SnO2 (P42/mnm) with Ta on 6.25% of the Sn sites (1.7×10²¹ cm⁻³), periodic array of neutral dopants, at the undoped r2SCAN lattice, no spin-orbit coupling by LAK on r2SCAN geometries (remark: the same calculation in HSE06 missed its lab check; dopant states pin the Fermi level, so the carrier count is an estimate) -> calculated Δ(E_C − E_V) on doping for the host-like band edges 0.168 eV
InAs (F-43m) with Si on 3.7% of the In sites (6.6×10²⁰ cm⁻³), periodic array of neutral dopants, at the undoped r2SCAN+rVV10 lattice, no spin-orbit coupling by r2SCAN meta-GGA (remark: the same calculation in HSE06 missed its lab check) -> calculated Δ(E_C − E_V) on doping for the host-like band edges -0.109 eV
2H-WSe2 (P63/mmc) substitutionally doped with arsenic to 3.2×10²⁰ cm⁻³ (1% of the selenium sites), bulk layered structure, periodically repeated neutral impurities, r2SCAN+rVV10 lattice of the pure host, spin-orbit coupling not included by LAK on r2SCAN+rVV10 geometries (remark: the same calculation in HSE06 missed its lab check) -> calculated Δ(E_C − E_V) on doping for the host-like band edges -0.031 eV
bismuth-doped SiGe (F-43m) with a dopant concentration of 3.7×10²⁰ atoms/cm³ (1.56% of the germanium replaced), ordered alloy supercell, periodic charge-neutral doping, pristine r2SCAN lattice constants, SOC not included by HSE06 on r2SCAN geometries (remark: this method missed its lab check) -> calculated Δ(E_C − E_V) on doping for the host-like band edges -0.042 eV
Si-doped Ge (Fd-3m, 8.1×10²⁰ cm⁻³, 1.85 at.% substitutional Si), periodic charge-neutral doping, pristine r2SCAN lattice constants, SOC not included, using the L-valley conduction band edge by r2SCAN meta-GGA (remark: the same calculation in HSE06 missed its lab check; the band edge that is followed isn't the host's outermost in this method) -> calculated Δ(E_C − E_V) on doping for the host-like band edges 0.016 eV
GaN (P63mc) at a doping level of 2.7×10²¹ cm⁻³ (6.25% substitution of Ga by Si), periodic neutral impurities, r2SCAN lattice of the undoped host, spin-orbit coupling neglected by LAK on r2SCAN geometries (remark: the same calculation in HSE06 missed its lab check) -> calculated Δ(E_C − E_V) on doping for the host-like band edges -0.102 eV
2H-MoSe2 (P63/mmc) with Br on 6.25% of the Se sites (2.0×10²¹ cm⁻³), bulk layered crystal, periodic array of neutral dopants, at the undoped r2SCAN+rVV10 lattice, no spin-orbit coupling by r2SCAN on r2SCAN+rVV10 geometries (remark: the same calculation in HSE06 missed its lab check) -> calculated Δ(E_C − E_V) on doping for the host-like band edges -0.110 eV
GaN (P63mc) with Si on 2.78% of the Ga sites (1.2×10²¹ cm⁻³), periodic array of neutral dopants, at the undoped r2SCAN lattice, no spin-orbit coupling by r2SCAN meta-GGA (remark: the same calculation in HSE06 missed its lab check) -> calculated Δ(E_C − E_V) on doping for the host-like band edges -0.018 eV